Computed values

With rev-vdW-DF2//r²SCAN+rVV10, we obtain for the reaction O-H* + SiH3(NiPr2) → O-SiH2(NiPr2)* + H2 (first ligand exchange) on a-SiO2 slab with a surface OH concentration of 4.1 per nm² (1.45 nm² cell) (remark: r2SCAN+rVV10 missed its lab check on barriers; one patch of a glass that a learned potential made) an E(TS) − E(adsorbed reactants) of 1.53 eV.